First-principles data

PBE+U run on monoclinic Ni2AgF7 in C2/c, No. 15 finished: highest spin moment of any atom = 1.720 μ_B